Simulation summary

According to HSE06@PBE, MgHgSe2 (space group Pm) (-0.5% biaxial strain in the (001) plane) has a theoretical VBM–CBM gap of 1.34 eV.